One Kr atom in amorphous SiO2 (at one cell's bottleneck, in a ring of 8 Si and 8 O atoms, centred 2.05 Å from the nearest atom of the undisturbed glass, closest contact Kr to O 2.69 Å, at the transition state) was studied in r2SCAN+rVV10 (remark: a learned potential made the glass), where its harmonic vibrational frequency of the guest's highest mode with the glass atoms frozen equals 170 1/cm and its 2nd highest harmonic frequency of the guest (host atoms fixed) equals 120 1/cm.